Calculated properties

HISS predicts that a Ga dangling bond (backed by three N) with Ge in place of the Ga near the interface of HfO2 on GaN(0001) (d = 0.7 Å into GaN, interface 1: Ga-polar GaN(0001)/HfO2) (remark: one site in one model; a hybrid's energy for a metal is a doubtful reference; not checked against measurements) has a passivation reaction energy (negative if exothermic) exchanging atoms with Ge and α-Ga (Fermi level at mid-gap of GaN) of 1.35 eV.